Computed values

formula  symmetry  method  remark  direct absorption edge (α = 1 μm⁻¹) [eV]  calculated E_onset − Eg [eV]  direct absorption edge (α = 10 μm⁻¹) [eV]  optical absorption coefficient for vertical transitions at a wavelength of 589 nm [per μm]  maximum theoretical PV efficiency for a 0.5-micrometer-thick absorber (direct absorption only) [%]
GaLaCaO4  Pnma  r2SCAN shifted to the HSE06 gap  -  5.33  0.18  6.20  0.00  0.0
SrB2O4  Pbcn  r2SCAN shifted to the HSE06 gap  -  7.10  0.27  8.45  0.00  0.0
FeLi4SiO6  C2  r2SCAN+U shifted to the HSE06 gap  -  3.55  0.14  4.09  0.00  1.1
Y2S2BrCl  Pmm2  r2SCAN+rVV10 shifted to the HSE06 gap  -  4.30  0.42  4.41  0.00  0.0
YRb3F6  I4/mmm  r2SCAN shifted to the HSE06 gap  -  7.52  0.52  8.96  0.00  0.0
YTbCs2S4  P-3m1  r2SCAN+rVV10 shifted to the HSE06 gap  4f levels left out  3.75  0.66  3.90  0.00  0.3
C9H13NO3  P-1  r2SCAN+rVV10 shifted to the HSE06 gap  -  6.03  0.05  6.04  0.00  0.0
ThRb2F6  P-62m  r2SCAN shifted to the HSE06 gap  -  8.82  0.09  8.99  0.00  0.0
CaNi(AsO4)(OH)  P212121  r2SCAN+U shifted to the HSE06 gap  -  5.00  0.73  6.05  0.00  0.0
In4Rb2O7  P-31m  r2SCAN shifted to the HSE06 gap  -  3.33  0.31  3.84  0.00  2.1
VSn2TlF8  P-1  r2SCAN+U shifted to the HSE06 gap  -  3.33  0.14  4.90  0.00  1.1
HgPb2O2I2  C2/m  r2SCAN+rVV10 shifted to the HSE06 gap  -  3.17  0.52  3.65  0.00  3.1
CdRb2P2Se6  P2_1/c  r2SCAN+rVV10 shifted to the HSE06 gap  -  3.11  0.27  3.49  0.00  3.5
C5H8N4O  P2_1/c  r2SCAN+rVV10 shifted to the HSE06 gap  -  5.17  0.03  5.32  0.00  0.0
C6H16Cl2N2  P2_1/c  r2SCAN+rVV10 shifted to the HSE06 gap  -  7.26  0.24  7.45  0.00  0.0
C12H22BN  P21  r2SCAN+rVV10 shifted to the HSE06 gap  -  7.77  0.07  8.03  0.00  0.0